Computed values

gaseous Zn(NHMe)2, name: bis(methylamido)zinc / r2SCAN-D4//ωB97X-D3(BJ) (remark: not checked against measurements; the ion is at best metastable) / adiabatic electron affinity Eea: -0.09 eV / vertical photodetachment energy of the anion: 0.95 eV
gaseous SiMe(OEt), name: ethoxo(methyl)silicon / CCSD(T)//ωB97X-D3(BJ) (remark: not checked against measurements; more diffuse functions might bind the anion more; the ion is at best metastable) / adiabatic electron affinity Eea: 0.09 eV / vertical photodetachment energy of the anion: 0.22 eV
gaseous SbCl(OMe), name: chloro(methoxo)antimony / ωB97M-V//ωB97X-D3(BJ) (remark: not checked against measurements) / adiabatic electron affinity Eea: 1.54 eV
gaseous BCl3, name: boron trichloride / PBE0-D3(BJ)//ωB97X-D3(BJ) (remark: not checked against measurements) / adiabatic electron affinity Eea: 0.59 eV / vertical photodetachment energy of the anion: 1.83 eV
gaseous SnH(NH2)3, name: triamidohydridotin / CCSD(T)//ωB97X-D3(BJ) (remark: not checked against measurements; the ion is at best metastable) / adiabatic electron affinity Eea: -0.11 eV / vertical photodetachment energy of the anion: 1.30 eV
gaseous HOCH2CH2O / ωB97M-V//ωB97X-D3(BJ) (remark: not checked against measurements) / adiabatic electron affinity Eea: 2.18 eV
gaseous AlMe2(NHMe), name: dimethyl(methylamido)aluminium / ωB97M-V//ωB97X-D3(BJ) (remark: not checked against measurements; the ion is at best metastable) / adiabatic electron affinity Eea: -0.40 eV / vertical photodetachment energy of the anion: 0.24 eV
gaseous SiH2Cl, name: chlorosilyl radical / PBE0-D3(BJ)//ωB97X-D3(BJ) (remark: this method's mean absolute error is over its lab check's limit) / adiabatic electron affinity Eea: 1.75 eV
gaseous Si(nPr)Cl3, name: trichloro(propyl)silane / CCSD(T)//ωB97X-D3(BJ) / adiabatic electron affinity Eea: 0.23 eV
gaseous SnH3Ph, name: trihydrido(phenyl)tin / ωB97M-V//ωB97X-D3(BJ) (remark: not checked against measurements; the ion is at best metastable) / adiabatic electron affinity Eea: -0.31 eV / vertical photodetachment energy of the anion: 1.24 eV
gaseous CH3PO2OH / ωB97M-V//ωB97X-D3(BJ) (remark: not checked against measurements) / adiabatic electron affinity Eea: 3.96 eV
gaseous Ru(MeCp)(dmpd), name: (2,4-dimethylpentadienyl)(methylcyclopentadienyl)ruthenium / PBE0-D3(BJ)//ωB97X-D3(BJ) (remark: not checked against measurements; the ion is at best metastable) / EA (adiabatic, to the rearranged anion): -0.54 eV / anion VDE (rearranged anion structure): 1.11 eV
gaseous 2-C4F6, name: hexafluoro-2-butyne / PBE0-D3(BJ)//ωB97X-D3(BJ) (remark: this method's mean absolute error is over its lab check's limit) / adiabatic electron affinity Eea: 0.99 eV
gaseous SnH2Et2, name: diethyldihydridotin / r2SCAN-D4//ωB97X-D3(BJ) (remark: not checked against measurements; the ion is at best metastable) / adiabatic electron affinity Eea: -0.43 eV / vertical photodetachment energy of the anion: 0.99 eV
gaseous SiHF2I, name: difluoroiodosilane / ωB97M-V//ωB97X-D3(BJ) (remark: not checked against measurements) / adiabatic electron affinity Eea: 0.46 eV / vertical photodetachment energy of the anion: 2.44 eV
gaseous TiH2(SH), name: dihydrido(sulfanyl)titanium / ωB97M-V//ωB97X-D3(BJ) (remark: not checked against measurements) / adiabatic electron affinity Eea: 1.52 eV
gaseous c-C4H2F4, name: 3,3,4,4-tetrafluorocyclobutene / PBE0-D3(BJ)//ωB97X-D3(BJ) (remark: this method's mean absolute error is over its lab check's limit) / adiabatic electron affinity Eea: 0.12 eV
gaseous BCl2(thf), name: dichloro(tetrahydrofuran)boron / ωB97M-V//ωB97X-D3(BJ) (remark: not checked against measurements) / EA (adiabatic, to the rearranged anion): 1.35 eV
gaseous ClO3, name: chlorine trioxide / B2GP-PLYP-D3(BJ)//ωB97X-D3(BJ) / adiabatic electron affinity Eea: 4.05 eV
gaseous Zr(SH), name: (sulfanyl)zirconium / ωB97M-V//ωB97X-D3(BJ) (remark: not checked against measurements; a ground state's spin is unsure; spin-contaminated; the neutral has a lower form) / EA (adiabatic, to the rearranged anion): 2.67 eV
gaseous ZnEt(OEt), name: ethoxo(ethyl)zinc / B2GP-PLYP-D3(BJ)//ωB97X-D3(BJ) (remark: not checked against measurements; the ion is at best metastable) / adiabatic electron affinity Eea: -0.14 eV / vertical photodetachment energy of the anion: 0.73 eV
gaseous PH(OSiMe3), name: hydrido(trimethylsiloxo)phosphorus / ωB97M-V//ωB97X-D3(BJ) (remark: not checked against measurements) / adiabatic electron affinity Eea: 0.91 eV
gaseous SnH2(NMe2)2, name: bis(dimethylamido)dihydridotin / r2SCAN-D4//ωB97X-D3(BJ) (remark: not checked against measurements; the ion is at best metastable) / adiabatic electron affinity Eea: 0.24 eV / vertical photodetachment energy of the anion: 1.29 eV
gaseous CMe, name: methylcarbon / r2SCAN-D4//ωB97X-D3(BJ) (remark: this method's mean absolute error is over its lab check's limit) / adiabatic electron affinity Eea: 0.68 eV